Calculated properties

O1-NiO2; r2SCAN+D3(BJ); effective mass of electrons 0.84 m₀
CSe2 in Cmce, at 3 GPa; r2SCAN+D3(BJ); effective mass of electrons 0.72 m₀
Cd2Pb2SeTe3 in Amm2; SOGGA; effective mass of electrons 0.27 m₀
rhombohedral LaAlO3 in R-3c; SCAN; effective mass of electrons 0.72 m₀
C2ZnN2Se2 in P21/c; r²SCAN; effective mass of electrons 1.13 m₀
silver aluminum gallium selenide Ag2AlGaSe4 in I-4; PBEsol+SOC; effective mass of electrons 0.09 m₀
Cu2Ga2SiGeSe8 in C2; PBEsol; effective mass of electrons 0.18 m₀
RbCdCl2Br in P4/mmm, -1% uniaxial strain along [001]; r2SCAN+D3(BJ); effective mass of electrons 0.25 m₀